According to r²SCAN, In3Mg5 (001) (space group Fmmm) (outermost layer a half layer of MgIn, subsurface 2 Mg) has a work function of 3.69 eV.
At the r²SCAN with HSE06 band edges level, the point defect Ag(i) in AgS2Sc (space group P-3m1) (in the growth that favours it most) shows a formation energy with Fermi level in mid gap of 0.75 eV.
At the r²SCAN+rVV10 with HSE06 band edges level, Li on Cd's site in Mg2CdSe3 (space group Cc) (remark: further charges may be stable) shows an emission width at 300 K (electron capture at charge 0) of 0.47 eV.
At the HSE06 level, the Li(Al)-C(N) associate in 2H-AlN (remark: C_N–Li_Al(+5) can rearrange into a lower defect; C_N–Li_Al(+5) may not be converged; C_N–Li_Al can rearrange into a lower defect; C_N(+5) may not be converged) shows a binding energy (positive if they attract) (Fermi level at the valence band's top) of 5.71 eV.
At the r²SCAN+rVV10 level, the (10-1) surface of SrRhSb (space group P21/c) (ending in Rh over SrSb) shows a tensile surface stress averaged over directions of 0.8 N/m.
According to HSE06, ordered Mg0.5Zn0.5S (001) (space group P-4m2) (outermost layer a half layer of Zn, subsurface S, from the bulk band edges) has an ionization energy of 6.78 eV.
According to r²SCAN, Si on La's site next to a vacancy of La in hexagonal La2O3 (space group P-3m1) (remark: Si_La–v_La can rearrange into a lower defect) has a binding energy (positive if they attract) (Si_La(+1) + v_La(-3) → Si_La–v_La(-2)) of 0.87 eV.
According to r²SCAN+U, the point defect V(O)[0] in tetragonal CrO3Sr (site 1c at 0.5 0.5 0, O-rich) (remark: Another defect let the crystal relax to a form that is 9 meV per atom lower, so the crystal may be unstable, though in a metal so small a gain may come from the sampling of k-points) has a unrelaxed formation energy of 3.65 eV and a change of net moment of 0.0 μB.